## manganese disulfide (MnS2) [#164], isolated sheet, 1 layer
SCAN+rVV10 results
largest on-site spin moment: 3.107 Bohr magnetons

## Co2YP2 [#164], neutral V_{Co}, 30-atom cell, from the pure elements
hybrid DFT (HSE06) results
remark: doubtful: it includes the strain energy of another functional's geometry
defect formation energy: 1.15 eV

## TiBi2CaO6 [#146], Cd_{Bi} (3-fold site), 1 in 6
DFT (PBEsol) results
remark: doubtful: the moment doesn't fit the electron count, so bands are partly filled on this k-mesh
calculated max. energy gap near E_F: 2.262 eV
calculated E_LUMO − E_HOMO: 0.000 eV

## Zr6C2N, (101) film, about 10 Å thick ({301} on the underlying tetragonal axes), with Si for the outermost C
DFT (PBEsol) results
density of electronic states g(E) within roughly 0.2 eV on either side of the Fermi level: 0.927 states/eV per atom

## SnCdAsSb [#24]
PET-OMAD-S+D3(BJ) (machine-learned potential) results
K_0: 52 GPa

## AlCoMn2 [#99]
SevenNet-l3i5 (machine-learned potential) results
elastic constant C44: 131.0 GPa
ν_H: 0.310
longitudinal wave velocity of the polycrystalline aggregate: 6.449 km/s
polycrystalline shear wave velocity: 3.385 km/s
elastic Debye temperature θ_D: 499.4 K

## CuAsSe(100) surface [#62], 5.8 Å film
vdW-DF2 results
remark: doubtful: it includes the strain energy of another functional's geometry
surface energy γ: 0.36 J/m^2

## Ge2As2Te5 [#164], Re_{Ge}, 25% Re
rev-vdW-DF2 results
cell length a: 4.121 Å
c-axis length: 16.51 Å
⟨d_NN⟩ (dopant site, 6-fold coordination): 2.746 Å
relative change in volume per atom: -2.335 %

## Ga2ZnV [#119]
PET-OMat-S (machine-learned potential) results
average volume per atom: 14.8 Å3/atom

## Pt7Ge [Fm-3m], neutral Pt-on-Ge antisite, 32-atom cell, Ge-rich
MS1 results
remark: doubtful: it includes the strain energy of another functional's geometry
defect formation energy: 2.05 eV

## Sn3Co2La9 [#164], neutral V_{La} (14-fold site), 28-atom cell
r2SCAN+rVV10 results
density of electronic states g(E) within roughly 0.4 eV on either side of the Fermi level: 0.818 states/eV per atom

## Co7Hf4Ge6 [#229], Pb_{Ge}, 1 in 12
DFT (PBEsol) results
density of electronic states g(E) within roughly 0.4 eV on either side of the Fermi level: 0.536 states/eV per atom

## Sc2Cd3MgLi2Te8 [#5]
DFT (PBEsol) results
calculated band-gap energy: 1.65 eV

## A15 IrTi3, Rh_{Ir}, 1 in 8
N12 results
density of electronic states g(E) within roughly 0.4 eV on either side of the Fermi level: 1.389 states/eV per atom

## Al3GaIn2P6 [#156], neutral V_{In} (site 2 of 2), 36-atom cell
CAM-B3LYP results
remark: doubtful: the moment doesn't fit the electron count, so bands are partly filled on this k-mesh
calculated max. energy gap near E_F: 0.726 eV
calculated E_LUMO − E_HOMO: 0.000 eV
total magnetization of the cell: 2 Bohr magnetons
largest on-site spin moment: 0.383 Bohr magnetons

## Ta4Hf4TeSe3 [#107]
r2SCAN+D3(BJ) results
calculated density: 12.07 g/cm^3
nearest-neighbor distance averaged over all atoms: 2.758 Å
cell length a: 4.962 Å
c-axis length: 20.13 Å
average distance d_avg from Se to the 5 nearest atoms: 2.722 Å
average distance d_avg from Te to the 5 nearest atoms: 2.931 Å